Computed values

When Ge$_2$Hg$_3$Te$_2$Zr$_2$ (space group I4/mmm, #139) is calculated with DFT (r2SCAN), the density is 8.90 g/cm³, the cohesive energy is 3.37 eV/atom and the states at Fermi level is 0.231 per eV per atom.
We ran r2SCAN+U on Ba$_2$MoNiO$_6$ (space group P$\bar{3}$m1, #164) and found that its density is 6.05 g/cm³ and its energy above competing phases is 130 meV/atom.
When C$_2$Ta$_2$Te$_2$W (space group P$\bar{3}$m1, #164) is calculated with r2SCAN+rVV10, the density is 11.84 g/cm³, the energy above competing phases is 274 meV/atom, the cohesive energy is 6.69 eV/atom and the states at Fermi level is 0.49 per eV per atom.
We ran r2SCAN+rVV10 on BrI$_2$Nb (space group C2/m, #12) and found that its density is 5.53 g/cm³, its energy above competing phases is 51 meV/atom and its cohesive energy is 3.53 eV/atom.